Computed values

At the GGA-PBEsol level, a (11-20) slab of hexagonal C2Cr4PZn [No. 187] (7.2 Å thin film) shows a density of states within about 0.2 eV of the Fermi level of 0.773 states/eV per atom, a spin polarisation near the Fermi level of 5.44 % and a largest spin moment on one atom of 1.861 μB.
At the HSE level, Cl substituting for S in Mg2CuInS4 [I-42m] (1 in 16) (remark: doubtful: it includes the strain energy of another functional's geometry) shows a substitution energy of 1.0 eV.
According to GGA-PBEsol, a (10-10) slab of hexagonal Al3CoSc2 [No. 194] (4.5 Å thin film) has a surface energy of 1.6 J/m².
At the MACE-MPA-0 (machine-learned potential) level, rhombohedral NiSiTa [No. 166] shows a volume of 15 Å³ per atom.
At the BEEF-vdW level, neutral interstitial H in rhombohedral As3BGa4Sb2 [No. 160] (40 atoms/cell) shows a calculated gap between filled and empty levels of 0.000 eV.
According to r²SCAN, monoclinic FeN3Pt3Ti6V2 [No. 12] has a volume of 13 Å³ per atom.
At the r²SCAN level, the (11-20) surface of InAlO3 [R3c] (5.1 Å film) shows a surface energy of 1.4 J/m².
At the r²SCAN+rVV10 level, Fe at the Ga position in rhombohedral gallium(II) sulfide (GaS) [No. 166] (1 out of 14) shows a net spin moment of the cell of 5 μB and a largest spin moment on one atom of 3.616 μB.